{"compound": "bare (111)-oriented Rh", "system": "band of the N-N stretch of NH2 bonded to N and Rh (mixed with the wag of NH2 bonded to N and Rh; one mode per cell) at the reacting site after the step N2H4 → NHNH2* + H* (N2H4 dissociates at a bond to H), cell area 1.0 nm²", "method": "rev-vdW-DF2", "remark": "the product may have lower forms", "mean length of the stretching bonds [Å]": 1.446}
{"compound": "free-standing (001) slab of antipolar orthorhombic (Pbca) Hf0.5Zr0.5O2 with 6 cation layers", "system": "indexed on a 10.0 × 5.2 × 5.1 Å cell, Hf and Zr in alternate planes, bare, doped with 2 N for O and 1 O vacancy per 53 Å² cell, dopants in the second cation layer", "method": "r2SCAN+rVV10", "remark": "not checked against measurements; includes a lasting rearrangement of the host; includes a move of the O vacancy to the surface; the k-mesh can miss a band edge", "ionisation energy (face near the dopants) [eV]": 7.40, "ionisation energy (far face) [eV]": 6.82, "electron affinity (face near the dopants) [eV]": 3.70, "electron affinity (far face) [eV]": 3.11, "calculated band gap (counting any surface states) [eV]": 3.70}
{"compound": "V_Ge near the interface of HfO2-capped SiO2 on Si0.75Ge0.25(001) strained to Si", "system": "1.7 Å into Si0.75Ge0.25 from interface 4, lower (001) face of Si0.75Ge0.25 against SiO2, site bonded to 4 Si", "method": "hybrid DFT (HSE06)", "remark": "one site in one model; the defect moves or rebonds away from this site; includes a wider rearrangement of the stack; its rebonding leaves an atom further out short of a bond; not converged with the cell's size; this method missed its lab check", "effective correlation energy U (charge +1) [eV]": -0.81}
{"compound": "monoclinic ZrO2", "space_group": "P21/c", "system": "Pt on Zr's site, charge +1, spin 1/2, about C1 symmetry, nucleus: O with 1 Pt at 1.96 Å and 2 Zr at 2.06 to 2.18 Å, 2.71 Å from the atom with the most spin", "method": "r2SCAN on HSE06 geometries", "quadrupole coupling eQVzz/h of ¹⁷O [MHz]": -7.46, "net spin on the atom (in its Voronoi cell) [electrons]": 0.041}
{"compound": "one Ga atom on a free-standing 1H-MoSe2 sheet with an O impurity on one Se site of the upper surface", "system": "at the saddle point for penetration through the sheet", "method": "r2SCAN+rVV10", "height above the sheet's mid-plane [Å]": -0.80, "Bader charge of Ga [e]": 0.61, "Hirshfeld moment of Ga [μB]": 0.06, "net spin moment [μB]": 1, "shortest Ga-Se distance [Å]": 2.26, "shortest Ga-Mo distance [Å]": 2.45}
{"compound": "β-Si3N4(0001) with 6.0 NH2 and 6.0 NH per nm²", "system": "O atom (in C4FeO4; bonded to C; one of 4 alike) of the adsorbed product of the step Fe(CO)5 → Fe(CO)4* + CO, coverage 0.67 per nm²", "method": "PBEsol ΔSCF on r2SCAN+rVV10 geometries", "remark": "not checked against measurements; the product may have lower forms; less sure, as electrons probably drifted into a level that the hole pulls down", "core-level O 1s binding-energy shift (relative to O bonded to C in gaseous Fe(CO)5, a mean over 5 such atoms) [eV]": -3.03}
{"compound": "2H-MoTe2", "space_group": "P63/mmc", "system": "interstitial W", "method": "r2SCAN+rVV10 with HSE06 band edges", "remark": "a lower state may be missing; a further charge may be stable", "lowest stable charge [e]": -1}
{"compound": "a Ge dangling bond (backed by two Ge and one Si) near the interface of SiO2 on relaxed Si0.25Ge0.75(001)", "system": "0.5 Å into the Si0.25Ge0.75 from interface 2, total charge 0, reaction: Ge-H + HF → Ge-F + H2", "method": "HISS", "remark": "one path at one site in one model; the products have a lower arrangement; not checked against measurements", "energy of the final state relative to the neutral passivated site alone and HF in the gas [eV]": 0.58}
{"compound": "α-cristobalite SiO2(101) slab with 4.9 single Si–OH groups per square nanometer of surface", "system": "reaction O-SiH3* + MeNH2 → O-SiH2(NHMe)* + H2 (co-reactant's ligand exchange; following O-H* + SiH3(NiPr2) → O-SiH3* + HNiPr2; the grafted Si is bonded to one O of the surface), 1.63 nm² supercell", "method": "RPBE//r2SCAN+rVV10", "remark": "r2SCAN+rVV10 missed its lab check on barriers; a higher saddle may lie on the way", "activation barrier (from the adsorbed state) [eV]": 1.30, "transition-state energy (relative to the separated reactants) [eV]": 0.95, "reverse barrier (from the adsorbed products) [eV]": 1.50}
{"compound": "Ga at the Σ9 (221)[1-10] symmetric tilt grain boundary in bcc Mo", "system": "one solute atom per 0.89 nm²", "method": "DFT (PBEsol)", "remark": "the same calculation in r2SCAN missed its lab check", "segregation energy from a substitutional site in bulk Mo (negative if bound) (most stable site) [eV]": -0.81}
{"compound": "α-AlF3(01-12) at its sixfold site", "system": "reaction AlBr* + 2 F* → Al vacancy + AlF2Br(g) at a top Al atom (originally bonded to 6 F), 1.92 nm² cell", "method": "ωB97M-V//r2SCAN+rVV10", "remark": "not checked against measurements", "desorption energy of the etch product [eV]": 5.41}
{"compound": "RuSi", "space_group": "Pm-3m", "system": "Sn migration by the vacancy mechanism, on Si's site, paired with a vacancy of Si", "method": "PBEsol on r2SCAN geometries", "remark": "not checked against measurements; activation energies built on it missed their lab check", "migration barrier (in all three dimensions) [eV]": 2.58, "top of the highest hop in which the guest moves (above the lowest guest-vacancy pair) [eV]": 2.58}
{"compound": "amorphous Ga-Zn-O with Ga:Zn = 1:5", "system": "O atom (of those within 4 Å) whose 1s level changes most at an O vacancy (charge 0)", "method": "r2SCAN with a full core hole", "remark": "such values missed their lab check; a learned potential made the glass; some sites include a lasting rearrangement of the glass", "onset of the O K-edge absorption (where the cross-section reaches 0.25 Mb, with 1 eV broadening, calibrated to ZnO's measured peak, mean over the 3 sites where it's bonded to 3 Zn) [eV]": 531.47, "onset of the O K-edge absorption (where the cross-section reaches 0.25 Mb, with 1 eV broadening, calibrated to ZnO's measured peak, mean over the 9 sites where it's bonded to 4 Zn) [eV]": 531.81, "centroid of the O K-edge absorption (over 528 to 548 eV, with 1 eV broadening, calibrated to ZnO's measured peak, mean over 28 sites) [eV]": 538.71, "centroid of the O K-edge absorption (over 528 to 548 eV, with 1 eV broadening, calibrated to ZnO's measured peak, lowest of 28 sites) [eV]": 538.42, "centroid of the O K-edge absorption (over 528 to 548 eV, with 1 eV broadening, calibrated to ZnO's measured peak, highest of 28 sites) [eV]": 538.99, "scatter (1σ) of the centroid of the O K-edge absorption (over 28 sites) [eV]": 0.14}
{"compound": "protolytic elimination of HF from TaF3I2 + HI to form TaF2I3 in the gas phase", "method": "transition-state theory with Eckart tunneling on r2SCAN-D4//ωB97X-D3(BJ)", "remark": "the same calculation in ωB97M-V missed its lab check on rates", "log10 of the rate constant in cm³ molecule⁻¹ s⁻¹ (100 °C, high-pressure limit)": -18.6, "log10 of the rate constant in cm³ molecule⁻¹ s⁻¹ (200 °C, high-pressure limit)": -17.6, "log10 of the rate constant in cm³ molecule⁻¹ s⁻¹ (300 °C, high-pressure limit)": -17.0, "log10 of the rate constant in cm³ molecule⁻¹ s⁻¹ (400 °C, high-pressure limit)": -16.5}
{"compound": "polar orthorhombic (Pca21) ZrO2 with Y on 6.25% of the cation sites and V on 6.25% of the cation sites", "system": "zero stress, single Zr28Y2V2O64 SQS cell, homogeneous polarization switching with polar and spacer layers interchanged", "method": "r2SCAN+rVV10", "mean travel of the anions relative to the cations [Å]": 0.451, "effective charge of an anion over its travel [e]": -1.96}
{"compound": "gaseous B(iPr)3", "system": "name: triisopropylborane", "method": "ωB97M-V without VV10//ωB97X-D3(BJ)", "dipole moment [D]": 0.00}